{"compound": "isolated ZnO(11-20) slab of 10 cation planes built from the P6_3mc wurtzite phase", "system": "at -2% biaxial strain, bare", "method": "r2SCAN+rVV10", "remark": "not checked against measurements", "average Bader charge on the cations of cation plane 1, counting inwards from the surface (mean of the two sides) [e]": 1.22, "average Bader charge on the cations of cation plane 2, counting inwards from the surface (mean of the two sides) [e]": 1.26, "average Bader charge on the cations of cation plane 3, counting inwards from the surface (mean of the two sides) [e]": 1.27, "average Bader charge on the cations of cation plane 4, counting inwards from the surface (mean of the two sides) [e]": 1.27, "average Bader charge on the cations of cation plane 5, counting inwards from the surface (mean of the two sides) [e]": 1.27}
{"compound": "substrate-free ZrO2 film with a thickness of 6 cation layers, cut parallel to the (001) plane of the polar Pca21 crystal", "system": "polar axis c, at -3% biaxial strain, bare, faces named by its polarization as cut", "method": "r2SCAN+rVV10", "remark": "not checked against measurements; the film left that phase as it relaxed, and what it became depends on the search", "mean cation q_Bader (cation layer 1 from the +P face) [e]": 2.60, "mean cation q_Bader (cation layer 2 from the +P face) [e]": 2.66, "mean cation q_Bader (cation layer 3 from the +P face) [e]": 2.67, "mean cation q_Bader (cation layer 4 from the +P face) [e]": 2.67, "mean cation q_Bader (cation layer 5 from the +P face) [e]": 2.66, "mean cation q_Bader (cation layer 6 from the +P face) [e]": 2.60}
{"compound": "a free-standing (11-20) film of 6 cation layers cut from α (corundum, R-3c) Al2O3", "system": "indexed on a 4.8 × 4.8 × 13.0 Å cell, with 2 × (O replaced by NH) on each face per 36 Å² cell", "method": "r2SCAN+rVV10", "remark": "not checked against measurements", "average Bader charge on the cations of cation plane 1, counting inwards from the surface (mean of the two sides) [e]": 2.47, "average Bader charge on the cations of cation plane 2, counting inwards from the surface (mean of the two sides) [e]": 2.51, "average Bader charge on the cations of cation plane 3, counting inwards from the surface (mean of the two sides) [e]": 2.52}
{"compound": "isolated slab of 6 cation layers cut parallel to the (-201) plane of β-Ga2O3 (space group C2/m)", "system": "indexed on a 12.2 × 3.0 × 5.8 Å cell, 2×1 cell, with 1 × (3 O replaced by 2 N) on each face per 45 Å² cell", "method": "r2SCAN+rVV10", "remark": "not checked against measurements", "average Bader charge on the cations of cation plane 1, counting inwards from the surface (mean of the two sides) [e]": 1.86, "average Bader charge on the cations of cation plane 2, counting inwards from the surface (mean of the two sides) [e]": 1.84, "average Bader charge on the cations of cation plane 3, counting inwards from the surface (mean of the two sides) [e]": 1.93}
{"compound": "slab model of the monoclinic Hf0.5Zr0.5O2 (110) surface (P21/c, free-standing, 8 cation layers)", "system": "Hf and Zr in alternate planes, with 1 × (O replaced by 2 F) on each face per 38 Å² cell", "method": "r2SCAN+rVV10", "remark": "not checked against measurements", "average cation Bader charge in cation layer 1 (counted from the surface with the higher vacuum level) [e]": 2.66, "average cation Bader charge in cation layer 2 (counted from the surface with the higher vacuum level) [e]": 2.67, "average cation Bader charge in cation layer 3 (counted from the surface with the higher vacuum level) [e]": 2.66, "average cation Bader charge in cation layer 4 (counted from the surface with the higher vacuum level) [e]": 2.66, "average cation Bader charge in cation layer 5 (counted from the surface with the higher vacuum level) [e]": 2.66, "average cation Bader charge in cation layer 6 (counted from the surface with the higher vacuum level) [e]": 2.66}
{"compound": "free-standing HfO2 slab (parent phase: non-polar orthorhombic Pbcn, orientation: (011), cation layers: 5)", "system": "indexed on a 4.9 × 5.7 × 5.2 Å cell, bare", "method": "r2SCAN+rVV10", "remark": "not checked against measurements; it may have no barrier to the lower form; only metastable", "average Bader charge on the cations of cation plane 1, counting inwards from the surface (mean of the two sides) [e]": 2.55, "average Bader charge on the cations of cation plane 2, counting inwards from the surface (mean of the two sides) [e]": 2.63, "average Bader charge on the cations of cation plane 3, counting inwards from the surface (mean of the two sides) [e]": 2.66}
{"compound": "freestanding anatase-phase (I41/amd) TiO2 nanosheet with (112) faces and 10 cation layers", "system": "bare", "method": "r2SCAN+rVV10", "remark": "not checked against measurements", "average Bader charge on the cations of cation plane 1, counting inwards from the surface (mean of the two sides) [e]": 2.25, "average Bader charge on the cations of cation plane 2, counting inwards from the surface (mean of the two sides) [e]": 2.36, "average Bader charge on the cations of cation plane 3, counting inwards from the surface (mean of the two sides) [e]": 2.36, "average Bader charge on the cations of cation plane 4, counting inwards from the surface (mean of the two sides) [e]": 2.36, "average Bader charge on the cations of cation plane 5, counting inwards from the surface (mean of the two sides) [e]": 2.36}
{"compound": "isolated slab of 4 cation layers cleaved from bulk Fm-3m fluorite CeO2 parallel to (110)", "system": "bare", "method": "r2SCAN+rVV10", "remark": "not checked against measurements", "average Bader charge on the cations of cation plane 1, counting inwards from the surface (mean of the two sides) [e]": 2.31, "average Bader charge on the cations of cation plane 2, counting inwards from the surface (mean of the two sides) [e]": 2.38}
{"compound": "a free-standing (0001) film of 6 cation layers cut from wurtzite (P63mc) GaN", "system": "2×2 cell, with 3 × (Cl⁻ added on the positive face and H⁺ added on the negative face) per 35 Å² cell", "method": "r2SCAN+rVV10", "remark": "not checked against measurements", "mean cation q_Bader (cation layer 1 from the +P face) [e]": 1.63, "mean cation q_Bader (cation layer 2 from the +P face) [e]": 1.62, "mean cation q_Bader (cation layer 3 from the +P face) [e]": 1.62, "mean cation q_Bader (cation layer 4 from the +P face) [e]": 1.62, "mean cation q_Bader (cation layer 5 from the +P face) [e]": 1.62, "mean cation q_Bader (cation layer 6 from the +P face) [e]": 1.63}
{"compound": "isolated AlN(11-20) slab of 12 cation planes built from the P6_3mc wurtzite phase", "system": "bare", "method": "r2SCAN+rVV10", "remark": "not checked against measurements", "average Bader charge on the cations of cation plane 1, counting inwards from the surface (mean of the two sides) [e]": 2.35, "average Bader charge on the cations of cation plane 2, counting inwards from the surface (mean of the two sides) [e]": 2.42, "average Bader charge on the cations of cation plane 3, counting inwards from the surface (mean of the two sides) [e]": 2.41, "average Bader charge on the cations of cation plane 4, counting inwards from the surface (mean of the two sides) [e]": 2.42, "average Bader charge on the cations of cation plane 5, counting inwards from the surface (mean of the two sides) [e]": 2.42, "average Bader charge on the cations of cation plane 6, counting inwards from the surface (mean of the two sides) [e]": 2.42}
{"compound": "free-standing (110)-cut membrane of rutile-structured SnO2 (P42/mnm) comprising 4 cationic layers", "system": "2×1 cell, with 2 × (O replaced by 2 F) on each face per 43 Å² cell", "method": "r2SCAN+rVV10", "remark": "not checked against measurements", "average Bader charge on the cations of cation plane 1, counting inwards from the surface (mean of the two sides) [e]": 2.64, "average Bader charge on the cations of cation plane 2, counting inwards from the surface (mean of the two sides) [e]": 2.60}
{"compound": "free-standing (001)-cut membrane of rutile-structured GeO2 (P42/mnm) comprising 9 cationic layers", "system": "bare", "method": "r2SCAN+rVV10", "remark": "not checked against measurements", "average Bader charge on the cations of cation plane 1, counting inwards from the surface (mean of the two sides) [e]": 2.38, "average Bader charge on the cations of cation plane 2, counting inwards from the surface (mean of the two sides) [e]": 2.53, "average Bader charge on the cations of cation plane 3, counting inwards from the surface (mean of the two sides) [e]": 2.58, "average Bader charge on the cations of cation plane 4, counting inwards from the surface (mean of the two sides) [e]": 2.58, "average Bader charge on the cations of cation plane 5, counting inwards from the surface (mean of the two sides) [e]": 2.59}